Computed values

DFT-r2SCAN run on cubic BN in F-43m, Zr_B at the ISF on the (111) plane, in the q = +1 charge state finished: Bader charge of Zr (on the site nearest the fault plane) = 2.29 e, distance from Zr to its nearest atom (on the site nearest the fault plane) = 1.924 Å, Bader charge of Zr (far from the fault) = 2.26 e, distance from Zr to its nearest atom (far from the fault) = 1.907 Å
ωB97M-V//ωB97X-D3(BJ) run on gas-phase dissociative ionization e⁻ + Mo(NtBu)(NMe2) → Mo(NMe2) + NtBu⁺ (rearranged) + 2 e⁻ (remark: not checked against measurements) finished: thermochemical threshold energy at 0 K = 10.61 eV
DFT-HSE06 run on substitutional Sn on the Ge site in a freestanding puckered GeS monolayer (remark: such sites, shapes and spins missed their lab check) finished: net spin moment (charge -2) = 0.0 μB, distance from the Sn atom to its nearest neighbour, S (charge -2) = 2.54 Å, Bader charge of the Sn atom (charge -2) = 1.03 e
r2SCAN+rVV10 run on wurtzite Al0.67Sc0.33N(0001) film sandwiched between Al-terminated RuAl(001) electrodes under short-circuit conditions, single-domain ordered alloy film of 8 cation planes, less abundant cation in zigzag chains, atomically sharp contacts to CsCl-type RuAl strained to the film (remark: not checked against measurements) finished: lower principal strain of the electrode to fit the film (positive if tensile) = -5.5 %, higher principal strain of the electrode to fit the film (positive if tensile) = -1.3 %
DFT-HSE06 run on bixbyite In2O3 in Ia-3, S_O center, charge +1, spin 1/2, about C1 symmetry, nucleus: O with 4 In at 2.23 to 2.34 Å and 1 S at 2.38 Å, 2.38 Å from the atom with the most spin (remark: this charge is never the stable one) finished: isotropic ¹⁷O hyperfine coupling a = -94.9 MHz, axial ¹⁷O hyperfine coupling b (A∥ = a + 2b) = -64.7 MHz, quadrupole coupling eQVzz/h of ¹⁷O = -5.77 MHz, field-gradient asymmetry η = 0.05, net spin on the atom (in its Voronoi cell) = 0.400 electrons, net s spin on the atom (in its PAW sphere) = 0.014 electrons
optB88-vdW//PBE0-D3(BJ) run on gas-phase reaction Al(EtCp)Cl2 → Al(EtCp)Cl + Cl (remark: not checked against measurements) finished: reaction enthalpy at 298 K = 451.0 kJ/mol
DFT-r2SCAN run on Si adatom on the Ca-terminated CaSi(010) surface (CrB structure), lowest-energy termination, no surface reconstruction (remark: not checked against measurements; uses lower magnetic states in which it wasn't relaxed) finished: effective formation energy (against the bulk, stoichiometric crystal at 300 °C) = 0.54 eV
HSE06 on r2SCAN+rVV10 geometries run on polar orthorhombic (Pca21) ZrO2 with Gd on 12.5% of the cation sites, Si on 6.25% of the cation sites and compensating vacancies on 3.12% of the O sites, stress-free, one quasi-random Zr26Gd4Si2O62 cell, uniform polarization reversal with oxygen crossing the cation planes, through Pbcm (remark: the polar phase is strongly distorted; 4f levels left out) finished: calculated band gap (at the transition state) = 4.92 eV
DFT-r2SCAN run on low-density a-InGaZnO4 (ρ = 5.53 g/cm³), O atom (bonded to 2 Ga and 1 Zn; 3.79 Å from the defect) at interstitial H (charge -1; as a hydroxyl; nearest metals Zn at 2.5 Å, Zn at 2.5 Å, In at 2.6 Å, Ga at 2.7 Å and Ga at 2.9 Å) (remark: not checked against measurements; a learned potential made the glass; metals trap two of the electrons, and in HSE06 such forms are almost never as stable as charge +1; without the cell's charged background, about 0.2 eV higher per unit of positive charge; with the core hole its sign may differ) finished: initial-state O 1s binding-energy shift (relative to its element's mean in the defect-free film) = 0.13 eV, initial-state O 1s binding-energy shift (relative to the same atom without the defect) = 0.03 eV
DFT-r2SCAN run on hexagonal CaZnSi in P6_3/mmc finished: lattice constant a = 4.192 Å, lattice constant c = 8.294 Å
transition-state theory on r2SCAN+rVV10 run on H-terminated Si(001)-(2×1), reaction SiHCl3(g) + H* → SiHCl2* + HCl(g) (exchange with a surface group; the two bonds swap partners) at a surface Si atom, slab model with a 2.36 nm² lateral cell (remark: not checked against measurements) finished: log10 of the rate of crossing the barrier in s⁻¹ (from the gas at 1 Torr, per free site, 400 °C) = -10.6, log10 of the rate of crossing the barrier in s⁻¹ (from the gas at 1 Torr, per free site, 600 °C) = -7.6, log10 of the rate of crossing the barrier in s⁻¹ (from the gas at 1 Torr, per free site, 800 °C) = -5.7, log10 of the rate of crossing the barrier in s⁻¹ (from the gas at 1 Torr, per free site, 1000 °C) = -4.4, log10 of the rate constant of crossing the barrier in s⁻¹ (from the adsorbed state, 400 °C) = -1.4, log10 of the rate constant of crossing the barrier in s⁻¹ (from the adsorbed state, 600 °C) = 1.9
DFT-r2SCAN run on rhombohedral Al2O3 in R-3c, cleavage along the (0001) plane, corundum-type, cut across the 0.48 Å interlayer gap, Al/Al terminations finished: traction (at a rigid opening of 0.15 Å) = 30.4 GPa, traction (at a rigid opening of 0.3 Å) = 47.1 GPa, traction (at a rigid opening of 0.45 Å) = 54.2 GPa, traction (at a rigid opening of 0.54 Å) = 55.1 GPa, traction (at a rigid opening of 0.6 Å) = 54.7 GPa, traction (at a rigid opening of 0.8 Å) = 50.4 GPa
r2SCAN+rVV10 run on Zr-substituted perovskite SrTiO3 (1 Zr on Ti sites per 4 formula units), (111) layer, +2% equibiaxial strain, P1 space group, pc axes a ≤ b ≤ c (remark: not checked against measurements; for one orientation of the dopants; omits the quantum motion that keeps real SrTiO3 non-polar; includes local shifts around the defects) finished: mean polar displacement of Ti along a = 0.073 Å, mean polar displacement of Ti along b = 0.071 Å, mean polar displacement of Ti along c = 0.098 Å
harmonic transition-state theory on r2SCAN+rVV10//rev-vdW-DF2 run on reaction Ni(CH3N(CH3)CHCH(CH3)O)(dmap)* → Ni(dmap)* + CH3N(CH3)CHCH(CH3)O* on Si-terminated NiSi2(111), dmap: 1-dimethylamino-2-propoxide (remark: the same calculation in rev-vdW-DF2 missed its lab check on barriers; an earlier saddle may be higher) finished: log10 of the forward rate constant in s⁻¹ (200 °C) = 11.1, log10 of the forward rate constant in s⁻¹ (300 °C) = 11.6, log10 of the forward rate constant in s⁻¹ (400 °C) = 12.0, log10 of the backward rate constant in s⁻¹ (300 °C, per site at unit coverages) = 0.1
HSE06 on r2SCAN geometries run on Al-doped SiGe (F-43m, 8.7×10²⁰ cm⁻³, 3.7% of Si sites substituted), non-SOC calculation, ordered alloy host at its undoped r2SCAN lattice constants, periodic neutral impurity array (remark: not checked against measurements) finished: Fermi level below the valence band edge (undoped host with as many holes in jellium) = 0.334 eV
r2SCAN+rVV10 with HSE06 band edges run on cubic ordered In0.75Al0.25As in P-43m, Mo_i center, alloy with an ordered atomic arrangement (remark: a lower state may be missing; a further charge may be stable) finished: lowest stable charge = 0.00 e
LAK run on Pt vacancy in a stack of amorphous HfO2 between Pt(111) electrodes, at interface 1 in the electrode's terminating plane, bound to 1 O + 9 Pt, defect density 9.9×10¹³ per cm² (remark: one site in one model; run without spin; not checked against measurements) finished: formation energy at the electrode's Fermi level (against fcc Pt) = 0.06 eV
CCSD(T)//PBE0-D3(BJ) run on gas-phase reaction AlH2(CH3CH(CH3)O) → AlH(CH3CH(CH3)O) + H (remark: not checked against measurements) finished: reaction enthalpy at 298 K = 355.5 kJ/mol
PBE0-D3(BJ)//ωB97X-D3(BJ) run on gaseous Ta(NH2)5, name: pentaamidotantalum (remark: not checked against measurements) finished: vertical ionization energy = 8.04 eV, adiabatic ionization energy = 7.44 eV, adiabatic electron affinity = -0.08 eV, anion vertical detachment energy = 0.46 eV
r2SCAN+rVV10 run on initially bare monoclinic HfO2 (-111) surface at a HCl coverage of 6.9 nm⁻², periodic surface cell, 1.31 nm² in area (remark: a rebuilt layer, which a real surface needn't reach; from a provisional projection) finished: mean ICOHP of the intact back bonds to Hf before the modification (surface O bonded to 1 H of the added atoms) = -4.46 eV, mean ICOHP of the intact back bonds to Hf after the modification (surface O bonded to 1 H of the added atoms) = -3.38 eV
r2SCAN+rVV10 run on polar orthorhombic (space group No. 29) HfO2 with Sn on 6.25% of cation sites and uncompensated V_O on 3.12% of the O sublattice, zero stress, one Hf30Sn2O62 special quasirandom structure (SQS) finished: effective coordination number of Sn = 4.8, mean bond length of Sn = 2.264 Å, effective coordination number of Hf = 6.6, mean bond length of Hf = 2.125 Å, effective coordination number of O = 3.4, mean bond length of O = 2.128 Å
ωB97M-V/C-PCM//B3LYP-D4 run on Si-N bond breaking by acid hydrolysis (H3O⁺ in water, Si3N4 cluster model Si(NH2)F2-N(SiH3)2), 3 additional explicit water molecules, 1 M etchant, associative mechanism (remark: this method missed its lab check) finished: Gibbs energy of the fourth transition state relative to the separated reactants (Si-N breaks, 25 °C) = 7.2 kJ/mol, Gibbs energy of the product complex relative to the separated reactants (25 °C) = -53.9 kJ/mol
B2GP-PLYP-D3(BJ)//ωB97X-D3(BJ) run on gas-phase dissociation SiH3(OtBu) → SiH2(OtBu) + H (remark: not checked against measurements) finished: bond dissociation energy at 0 K = 3.82 eV
RPBE on rescaled r2SCAN geometries run on cubic Cu in Fm-3m, unsupported 0.76-nm-thick nanosheet with (110) faces, made, 6 atomic layers thick, top surface covered by an ordered fluorine overlayer at 5.5 atoms nm⁻², T = 300 K, current ∥ [001] (remark: not checked against measurements) finished: ballistic conductance per width = 8.00 G₀/nm, ballistic conductance per cross-sectional area = 0.795 ×10¹⁵ S/m², ratio to the bulk's ballistic conductance per area = 0.757, ratio to the bulk's conductivity (at the same constant relaxation time) = 0.552, ratio to the clean film's ballistic conductance (along the same crystal direction) = 0.812